Simulation summary

Ge7SeTe6 (R3)
functional: PBEsol
hole mass (harmonic mean over directions): 0.135 m_e
shear modulus (Hill average): 28.75 GPa
Young's modulus (Hill average): 69.88 GPa
elastic constant C11: 101.5 GPa
elastic constant C12: 20.35 GPa

Sn3SiO8 (R-3), +2% uniaxial strain along [11-20]
functional: vdW-DF-cx
remark: doubtful
hole mass (harmonic mean over directions): 2.018 m_e

Li₂TaAsO₆ (R3)
functional: PBE
hole mass (harmonic mean over directions): 2.278 m_e

ScGa₃O₆ (Cm), +1% (001) biaxial strain
functional: mBJ
remark: doubtful
hole mass (harmonic mean over directions): 1.549 m_e

CsFeS₂ (Immm), uniaxial strain ∥ [010]: +1%
functional: r2SCAN
hole mass (harmonic mean over directions): 1.413 m_e
largest spin moment on one atom: 3.270 μB
energy relative to the unstrained cell: 0.347 meV/atom
uniaxial stress, positive in tension: 0.361 GPa

W3S5Te, sheet
functional: PBE
hole mass (harmonic mean over directions): 0.471 m_e

Sn₂ZrTiO₆ (Pmm2), under uniaxial strain of +3% in the [001] direction, other dimensions fixed
functional: optB88-vdW
remark: doubtful
hole mass (harmonic mean over directions): 0.602 m_e

Rb₂Ni₃S₄ (Fmmm), uniaxial strain ∥ [010]: -1.5%
functional: vdW-DF-cx
remark: doubtful
hole mass (harmonic mean over directions): 2.068 m_e

ZnBi₂Te₄, 2D sheet
functional: PBE
hole mass (harmonic mean over directions): 0.399 m_e

MgSn3O4 (Amm2)
functional: PBEsol
remark: doubtful
hole mass (harmonic mean over directions): 0.985 m_e

W2Mo2S7Se (Pm), -2.4% biaxial strain in the (001) plane, other dimensions held
functional: r²SCAN+D3(BJ)
hole mass (harmonic mean over directions): 0.822 m_e
energy relative to the unstrained cell: 20.87 meV/atom
mean in-plane stress, positive in tension: -7.818 GPa

GaAlAs₂ (P3m1)
functional: PBEsol
hole mass (harmonic mean over directions): 0.162 m_e

YCl₃, 2D sheet, strained +1.5% along both in-plane axes
functional: PBE
remark: doubtful
hole mass (harmonic mean over directions): 1.877 m_e

ScPb2TaO6 (Imm2), Pmm2 order with 100% unlike pairs
functional: PBEsol
hole mass (harmonic mean over directions): 0.539 m_e
energy relative to the Amm2 order: -19.21 meV/atom

LiBiO₃ (R3̄)
functional: PBEsol
hole mass (harmonic mean over directions): 2.826 m_e
shear modulus (Hill average): 19.19 GPa
Young's modulus (Hill average): 52.35 GPa
elastic constant C11: 166.2 GPa
elastic constant C12: 79.33 GPa

RbLaF₄ (R3̄m), -0.8% (0001) biaxial strain
functional: LDA
remark: doubtful
hole mass (harmonic mean over directions): 3.268 m_e

TiSi₂O₆ (C2), at the lattice parameters of Si₂GeO₆
functional: WC
hole mass (harmonic mean over directions): 2.021 m_e

Sb2O3 (Fd-3m), -0.5% biaxial strain in the (001) plane
functional: LDA
remark: doubtful
hole mass (harmonic mean over directions): 1.722 m_e

GeSi₅N₈ (I4̄)
functional: rev-vdW-DF2
remark: doubtful
hole mass (harmonic mean over directions): 1.417 m_e

corundum-type In₂O₃ (R3̄c)
functional: MS2
remark: doubtful
hole mass (harmonic mean over directions): 1.634 m_e

Li₂TaNbO₆ (R3̄), under uniaxial strain of -3.6% in the [0001] direction, other dimensions fixed
functional: LDA
hole mass (harmonic mean over directions): 0.773 m_e

2H-GaP, uniaxial strain ∥ [112̄0]: +0.8%
functional: r²SCAN+D4
hole mass (harmonic mean over directions): 0.283 m_e
energy relative to the unstrained cell: 0.540 meV/atom
uniaxial stress, positive in tension: 1.179 GPa
experiment: unstrained GaP (sphalerite, F-43m): hole mass 0.67 m_e

LiInSeTe (I2₁2₁2₁), under biaxial strain of +1.5% in the (001) plane, other dimensions fixed
functional: AM05
hole mass (harmonic mean over directions): 0.407 m_e
energy relative to the unstrained cell: 2.463 meV/atom
mean in-plane stress, positive in tension: 0.759 GPa

La₂ScInO₆ (P2₁/c), shear strain of +2.25% between the [010] and [001] directions
functional: PBE
remark: doubtful
hole mass (harmonic mean over directions): 1.587 m_e